[r2SCAN+rVV10] freestanding (111)-oriented film of R3-phase HfO₂ (5 cation layers thick), indexed on a 5.1 × 5.1 × 5.1 Å cell, with 2 × (O replaced by 2 F) on each face per 44 Å² cell, faces named by its polarization as cut (remark: not checked against measurements; the film left that phase as it relaxed, and what it became depends on the search): bulk-referenced out-of-plane strain between cation planes 1 and 2 (labeled from the face with positive bound polarization charge) = 3.7 %, bulk-referenced out-of-plane strain between cation planes 2 and 3 (labeled from the face with positive bound polarization charge) = 3.6 %, bulk-referenced out-of-plane strain between cation planes 3 and 4 (labeled from the face with positive bound polarization charge) = 3.6 %, bulk-referenced out-of-plane strain between cation planes 4 and 5 (labeled from the face with positive bound polarization charge) = 3.7 %
[r2SCAN+rVV10] vacuum-separated Hf₀.₅Zr₀.₅O₂ (111) slab containing 10 cation planes and constructed from the non-centrosymmetric orthorhombic structure (space group Pca2_1), polar axis c, Hf and Zr in alternate planes, with 1 × (F⁻ added on the positive face and O replaced by F on the negative face) per 45 Å² cell (remark: not checked against measurements): bulk-referenced out-of-plane strain between cation planes 1 and 2 (labeled from the face with positive bound polarization charge) = 0.2 %, bulk-referenced out-of-plane strain between cation planes 2 and 3 (labeled from the face with positive bound polarization charge) = -0.2 %, bulk-referenced out-of-plane strain between cation planes 3 and 4 (labeled from the face with positive bound polarization charge) = -0.1 %, bulk-referenced out-of-plane strain between cation planes 4 and 5 (labeled from the face with positive bound polarization charge) = 0.0 %, bulk-referenced out-of-plane strain between cation planes 5 and 6 (labeled from the face with positive bound polarization charge) = -0.1 %, bulk-referenced out-of-plane strain between cation planes 6 and 7 (labeled from the face with positive bound polarization charge) = 0.0 %